First-principles data

At the r2SCAN level, P-phase NaNbO3 (space group Pbcm) shows a ΔEf of -2.7 eV atom⁻¹. Experimentally, it has a formation enthalpy of -1315.9 kJ/mol (298 K).